Simulation summary

compound  system  method  remark  result
(101) surface of α-cristobalite SiO$_{2}$ with 4.9 Q³ silanols per nm²  reaction O-SiMeCl2* + NH3 → O-SiMeCl(NH2)* + HCl (co-reactant's ligand exchange; following O-H* + SiMeCl3 → O-SiMeCl2* + HCl; the grafted Si is bonded to one O of the surface), slab area 1.63 nm² per cell  r²SCAN+rVV10  not checked against measurements  reactant adsorption energy (negative if bound) -0.74 eV; overall reaction energy ΔE (isolated reactants → isolated products) 0.15 eV; reaction energy from separated reactants to separated products at the most favorable site found 0.09 eV; ΔE$_{rxn}$ from separated reactants to products still adsorbed on the surface -0.31 eV; energy cost of releasing the product molecule from the surface into the gas phase 0.46 eV
Ge(111) surface covered with adsorbed hydrogen  reaction GeH3SiH3(g) + H* → GeH3* + SiH4(g) (exchange with a surface group; the molecule's Ge atom gives one of its own H atoms to the leaving group, and takes the surface's) at a surface Ge atom, periodic surface cell, 1.25 nm²  r²SCAN+rVV10  not checked against measurements  adsorption energy before reaction (negative if bound) -0.21 eV; reaction energy ΔE, separated reactants → separated products -0.42 eV; reaction energy to the adsorbed product state, referenced to the separated reactants, before desorption -0.55 eV; E$_{des}$ (product) 0.12 eV